We ran DFT (PBEsol) on IrCo5 (Cm) and found that its density of states within about 0.4 eV of the Fermi level is 1.119 states/eV per atom, its spin polarisation near the Fermi level is -20.59 % and its largest spin moment on one atom is 1.771 μB.

When N replacing O in AlKC2O6 (R-3, no. 148) (4.17% N) is calculated with r2SCAN+D4, the net spin moment of the cell is 1 μB and the largest spin moment on one atom is 0.459 μB.

We ran DFT-LDA on CoCr7Mo2Sc2 (Pm, no. 6) (far pair) (remark: doubtful: it includes the strain energy of another functional's geometry) and found that its interaction energy of the pair (negative for attraction) is -0.143 eV.

When the (001) face of Y2C (Fd-3m, no. 227) (12.8 Å film) is calculated with r2SCAN meta-GGA, the mean distance to the nearest neighbour is 2.438 Å, the distance between the film's outermost nuclei is 10.42 Å and the shortest distance between two atoms is 2.386 Å.

When the (001) face of CrZr2N3 (Immm, no. 71) (9.3 Å film) is calculated with optPBE-vdW, the work function is 3.49 eV.

When Cd replacing Ag (site 2 of 4) in SnGa2Ag9 (P4/mmm, no. 123) (1 in 18) is calculated with LAK (remark: doubtful), the density of states within about 0.4 eV of the Fermi level is 0.287 states/eV per atom.

When the (11-20) face of AuK2Cs3As2 (R-3m, no. 166) (11.9 Å film) is calculated with HSE06 hybrid DFT, the ionization potential is 2.32 eV.

We ran r2SCAN meta-GGA on SnGeSi (I-4m2, no. 119) and found that its lattice constant a is 4.164 Å and its lattice constant c is 17.72 Å.

When S replacing P in ZnGePAs (Cc, no. 9) (1 in 8) is calculated with r2SCAN meta-GGA, the lattice constant a is 7.881 Å, the lattice constant b is 7.890 Å, the lattice constant c is 6.775 Å, the mean distance from the doped site to its 4 nearest neighbours is 2.434 Å and the change in volume per atom is 1.158 %.

We ran WC on rock-salt InAs (Fm-3m) and found that its density of states within about 0.2 eV of the Fermi level is 0.581 states/eV per atom and its mean Fermi velocity is 8.388 10⁵ m/s.

We ran r2SCAN meta-GGA on the (100) face of WTa4C5 (C2/m, no. 12) (4.5 Å film) and found that its mean distance to the nearest neighbour is 2.055 Å, its distance between the film's outermost nuclei is 3.351 Å and its shortest distance between two atoms is 2.015 Å.

We ran PBEsol+D3 on the (001) face of inverse perovskite Sr3GeO (Pnma, no. 62) (7.1 Å film) (remark: doubtful: the cell's symmetry or starting geometry may have kept it from a lower structure) and found that its computed band gap is 0.37 eV.

When Pd replacing Ir in IrCa6Sr2 (Fm-3m, no. 225) (1 in 4) is calculated with r2SCAN meta-GGA, the density of states within about 0.4 eV of the Fermi level is 0.878 states/eV per atom.

When Cu substituting for Nb in Ca2Nb2O7 (Fd-3m) (1 in 8) is calculated with HSE06 hybrid DFT, the computed gap between filled and empty levels is 0.138 eV.

When ZnGdPO (R-3m, no. 166) is calculated with DFT (PBEsol), the magnetic moment is 1.75 μB/atom.

When a neutral Co vacancy in Co2TaTi (P4/mmm, no. 123) (32-atom cell, from the pure elements) is calculated with DFT (PBEsol), the formation energy is 1.70 eV.